First-principles data

r2SCAN molecular dynamics gives one impact of a neutral 50 eV Ar atom on Si(100)-2×1 fully covered by F-Si-Si-F dimers (polar angle 55° from the surface normal, flight line 1.84 Å from F 1.5 Å over the top and 1.23 Å from F 1.5 Å over the top, slab temperature 0 K, depth = distance below the highest host atom, negative if above) (remark: one trajectory, not a mean) a distance from the projectile to its nearest atom (at 0.8 fs) of 3.27 Å, a distance from the projectile to its nearest atom (at 5 fs) of 2.97 Å, a distance from the projectile to its nearest atom (at 9.2 fs) of 2.74 Å, a distance from the projectile to its nearest atom (at 13.4 fs) of 2.31 Å, a distance from the projectile to its nearest atom (at 17.6 fs) of 2.01 Å and a distance from the projectile to its nearest atom (at 21.9 fs) of 1.97 Å.
hybrid DFT (HSE06) gives a nearest-neighbor V$_{Al}$–N$_{O}$ pair in theta-Al$_2$O$_3$ (charge -3, spin 1/2, on the Al site with 4 O at a mean 1.77 Å and the O site with 3 Al at a mean 1.83 Å, about Cs symmetry, nucleus: Al with 6 O at 1.80 to 2.08 Å, part of the defect, 6.52 Å from the atom with the most spin) (remark: the isotropic part lacks core polarization) a principal ²⁷Al hyperfine value (smallest in size) of -0.05 MHz, a principal ²⁷Al hyperfine value (middle in size) of -0.07 MHz and a principal ²⁷Al hyperfine value (largest in size) of 0.14 MHz.
ωB97X-D3(BJ) predicts that the gas-phase protolysis SiCl(CH3)3 + CH3CH2OH → Si(CH3)3(OCH2CH3) + HCl has a reaction entropy at 298 K and 1 bar of -14.8 J/(mol K) and a zero-point contribution to the reaction enthalpy of -10.7 kJ/mol.
HSE06 on r2SCAN geometries gives an O atom (bonded to 3 Zn; to 4 Zn without the defect; 2.17 Å from the defect) at an O vacancy (charge +2; the missing O was bonded to 4 Zn; nearest metals Zn at 1.9 Å, Zn at 2.1 Å, Zn at 2.4 Å, Zn at 2.9 Å and Zn at 2.9 Å) in amorphous ternary oxide containing indium and zinc in a mole ratio of 1 to 3 (remark: such values missed their lab check; a learned potential made the glass) a quadrupole coupling C_Q of ¹⁷O of 3.73 MHz.
rev-vdW-DF2 gives the reaction MoO2Br2(g) + 2 (CH3)2NNH2(g) → MoN(s) + Br2(g) + 2 HCN(g) + 2 CO(g) + 7 H2(g) + 1/2 N2(g) (remark: this method missed its lab check, putting depositions too far uphill) an electronic reaction energy of 7.20 eV, a reaction free energy with each gas at 1 bar (200 °C) of -0.50 eV, a reaction free energy with each gas at 1 bar (300 °C) of -1.75 eV and a reaction free energy with each gas at 1 bar (400 °C) of -3.01 eV.
DFT-LDA gives a bilayer of α-In2Se3-type In2S3 (fourfold side down) on α-In2Se3-type In2S3 (fourfold side up) sliding from AcBbA BcCaB to AcBbA CaAbC stacking (under a vertical pressure of 4 GPa, sites lettered from the bottom, anions in capitals) (remark: not checked against measurements; a layer's own planes slip at some shifts, so it may keep its form only by symmetry) a lattice constant (fixed at the lone layer's) of 3.824 Å, a change in the electrostatic potential step (vacuum above minus below) of -34.5 mV and a switchable 2D polarization (half the magnitude of the change in the vertical dipole per area) of 0.153 pC/m.
DFT (PBEsol) gives polar orthorhombic (Pca21) ZrO$_2$ with Y on 3.12% of the cation sites and H on 1.56% of the anion sites (σ = 0, Zr$_{31}$YO$_{63}$H SQS (one configuration), monodomain, direction 1 = longest axis, direction 3 = +P defined from the fluorite structure) (remark: not checked against measurements) a piezoelectric constant e33 of -1.51 C/m², a piezoelectric constant e31 of -1.46 C/m², a piezoelectric constant e32 of -1.74 C/m², a piezoelectric constant e15 of -0.23 C/m² and a piezoelectric constant e24 of 0.75 C/m².
harmonic transition-state theory on rev-vdW-DF2 gives the reaction Ti(N(CH3)2)3(Cp)* → Ti(cyclo[CCHCHCHCH])(N(CH3)2)3* + H* on Si-terminated C54-TiSi2(111) (remark: this method missed its lab check on barriers) a log10 of the forward rate constant in s⁻¹ (200 °C) of 2.9, a log10 of the forward rate constant in s⁻¹ (300 °C) of 4.6, a log10 of the forward rate constant in s⁻¹ (400 °C) of 5.8 and a log10 of the reaction probability per collision from the gas (300 °C) of -5.8.
PBEsol on HSE06 geometries gives a nearest-neighbor N$_{Ge}$–Al$_{Ge}$ pair in diamond-cubic Ge (at the measured lattice, charge -1, spin 1/2, about Cs symmetry, nucleus: Ge with 4 Ge at 2.44 to 2.45 Å, 2.45 Å from the atom with the most spin, mean of 2 alike) (remark: this charge is never the stable one) a net spin on the atom (in its Voronoi cell) of 0.039 electrons.
ωB97M-V//ωB97X-D3(BJ) predicts that the gas-phase dissociation TeMe(OtBu)⁻ → TeMe⁻ + OtBu (remark: not checked against measurements) has a dissociation energy at 0 K of 1.08 eV.
PBE0-D3(BJ)/SMD//B3LYP-D4 predicts that Si–O bond scission of Si(OH)$_2$–O by HF together with H$_3$PO$_4$ in water, cyclic Si(OH)$_2$O(SiH$_2$O) (cluster model for strained SiO$_2$) (microsolvated by 3 additional H2O, c(preassociated etchant) = 1 mol/L, associative path) (remark: this method missed its lab check; in ωB97M-V/SMD it lies below a neighboring minimum, so is no barrier from that side) has a Gibbs energy of the second transition state relative to the separated reactants (Si-O breaks and H transfer, 25 °C) of -27.1 kJ/mol.
DFT (r2SCAN) predicts that K$_{Ga}$ in CuAu-I GaAlAs$_2$ (chemically ordered alloy) has a distance from the K atom to its nearest neighbour, As (charge +1) of 2.90 Å, a displacement of the K atom from the lattice site (charge +1) of 0.97 Å, a distance from the K atom to its nearest neighbour, As (charge -1) of 2.87 Å, a displacement of the K atom from the lattice site (charge -1) of 0.98 Å, a distance from the K atom to its nearest neighbour, As (charge -2) of 2.91 Å and a displacement of the K atom from the lattice site (charge -2) of 0.90 Å.